Simulation summary

| Compound | Space group | Functional | Result |
|---|---|---|---|
| YBa<sub>5</sub>O<sub>6</sub> | C2/m, #12 | r2SCAN+rVV10 | net moment 0.00 μB per atom |
| Fe<sub>3</sub>Zr<sub>2</sub>Ge(21-30) | P6<sub>3</sub>/mmc, #194 | r²SCAN | work function 3.86 eV |